Compound  Space group  System  Method  Remark  Result
TaC  Fm-3m  Os migration by the interstitial mechanism  RPBE on r²SCAN geometries  not checked against measurements  migration barrier in all three dimensions 1.30 eV; solution energy at the highest saddle point, relative to bulk Os 11.10 eV
wurtzite GaN  P63mc  Fe on Ga's site next to In on Ga's site, charge +1, spin 2, about Cs symmetry, nucleus: Ga with 4 N at 1.94 to 1.98 Å, 3.17 Å from the atom with the most spin, mean of 2 alike  PBEsol on HSE06 geometries  the isotropic part lacks core polarization  Fermi contact term for ⁶⁹Ga 13.3 MHz; ⁶⁹Ga anisotropic hyperfine parameter b (A∥ = a + 2b) 1.38 MHz
indium zinc oxide (amorphous, 1 In per 2 Zn)  -  O atom (bonded to 3 In and 2 Zn at 2.11 to 2.32 Å), defect-free, melt-quenched sample 5  HSE06 on r²SCAN geometries  such values missed their lab check; a learned potential made the glass  ¹⁷O QCC (C_Q) -2.35 MHz
amorphous InGaZnO4  -  H atom (neighbours Ga at 1.63 Å (which has 4 O), In at 2.24 Å (5 O); nearest O at 2.49 and 2.52 Å) at an O vacancy with one H 4.1 Å away (charge -1; as H on metal; the missing O was bonded to 2 Ga and 1 Zn; the metals nearest to the vacant site are In at 2.0 Å, In at 2.1 Å, In at 2.4 Å, Ga at 2.8 Å and Ga at 3.5 Å)  LAK on r²SCAN geometries  such values missed their lab check, which had only other elements; a learned potential made the glass; it may ionize in a larger cell; metals trap two of the electrons, and in HSE06 such forms are almost never as stable as charge +1  ²H quadrupole coupling constant C_Q 0.050 MHz; η (EFG) 0.28